Crystal  Theory  Distance to the nearest H atom (at its lowest site) [Å]  Height above the clean surface's outermost atom (at its lowest site) [Å]  Bader charge (at its lowest site) [e]  Magnitude of its Hirshfeld spin moment (at its lowest site) [μB]
a single Ag adatom on diamond(111), with one H on each top C atom  r²SCAN+rVV10  2.33  1.91  -0.03  0.79